DFT results

Within r²SCAN, Al₈Ni₆Mg in R3̄ is found to have a R at λ = 450 nm of 38 %, a R at λ = 550 nm of 43 %, a R at λ = 633 nm of 45 % and a R at λ = 650 nm of 46 %. Ba5In5Sn in P-6m2 was studied in r²SCAN, where its R at λ = 450 nm equals 50 %, its R at λ = 550 nm equals 52 %, its R at λ = 633 nm equals 55 % and its R at λ = 650 nm equals 55 %. SnLa₂SrO in P4/mmm was studied in r²SCAN+rVV10, where its R at λ = 450 nm equals 46 %, its R at λ = 550 nm equals 42 %, its R at λ = 633 nm equals 40 % and its R at λ = 650 nm equals 41 %. Au₆AgPd₅ in Cmmm was studied in r²SCAN, where its R at λ = 450 nm equals 51 %, its R at λ = 550 nm equals 56 %, its R at λ = 633 nm equals 60 % and its R at λ = 650 nm equals 60 %.